| formula | symmetry | case | theory | remark | result |
|---|---|---|---|---|---|
| PdNi2Sn | Fm-3m | - | PBE | - | formation energy from the elements -0.23 eV atom⁻¹ |
| orthorhombic RhIrO₄ (rhodium iridium oxide) | Cmmm | +2% biaxial strain in the (100) plane, other dimensions held | PW91 | - | mean density of states in a window of roughly ±0.2 eV centred on EF 0.566 states/eV per atom; strain-induced change in total energy 17.07 meV/atom; mean biaxial stress (tension positive) 11.81 GPa |
| trigonal ordered MgS₀.₇₅Te₀.₂₅ | P3m1 | - | r²SCAN | - | compression modulus 53 GPa |
| arsenopyrite-type RuSbS | - | +0.75% uniaxial strain along [010] | PET-MAD-S 1.6 (machine-learned potential) | - | strain-induced change in total energy 0.881 meV/atom; uniaxial stress (tension positive) 1.949 GPa |
| rhombohedral ScInO₃ (scandium indium oxide) | R3c | +1% biaxial strain in the (0001) plane | PET-OMAD-S (machine-learned potential) | - | volume per atom 12.3 A^3/atom |
| orthorhombic SrTiO₃ (strontium titanium oxide) | Imma | -2.4% biaxial strain in the (001) plane, other dimensions held | LDA | - | hole conductivity effective mass (directional harmonic mean) 1.388 m_0; strain-induced change in total energy 20.47 meV/atom; mean biaxial stress (tension positive) -12.48 GPa |
| orthorhombic TiVO₄ (titanium vanadium oxide) | Cmmm | - | WC | - | total magnetic moment per atom 0.17 μB/atom |
| Hf3CN | R-3 | - | PET-OMat-S (machine-learned potential) | - | volume per atom 14.4 A^3/atom |
| hcp Re | P63/mmc | +1% biaxial strain in the (11-20) plane | PBE | - | mean density of states in a window of roughly ±0.2 eV centred on EF 0.811 states/eV per atom; strain-induced change in total energy 5.988 meV/atom; mean biaxial stress (tension positive) 6.602 GPa |
| monoclinic MgTiO₃ (magnesium titanium oxide) | C2/m | - | PBE | - | hole conductivity effective mass (directional harmonic mean) 2.642 m_0 |
| SnSi3C4 | P3m1 | -1.5% biaxial strain in the (0001) plane | PBEsol | without LO-TO splitting | maximum zone-center phonon frequency (no LO-TO splitting) 911 cm^-1 |
| orthorhombic Pb₂HfTiO₆ (lead hafnium titanium oxide) | Pmm2 | +0.5% biaxial strain in the (100) plane | PBEsol | - | calculated bandgap 2.28 eV |
| polar orthorhombic ZrO₂ | - | - | LDA | doubtful: it includes the strain energy of another functional's geometry | E − E(P21/c) 12.12 meV/atom |
| cubic CsO₄Cl | F4̄3m | -0.5% uniaxial strain along [110] | PBE | without LO-TO splitting | maximum zone-center phonon frequency (no LO-TO splitting) 1014 cm^-1 |
| monoclinic NiP₂TiSe₆ | C2 | - | rev-vdW-DF2 | - | mean distance between the titanium site and the 6 closest atoms 2.600 angstrom |
| tetragonal PbAl₂SnO₆ (lead aluminum tin oxide) | I4̄2m | - | SevenNet-0 (machine-learned potential) | - | volume per atom 10.9 A^3/atom |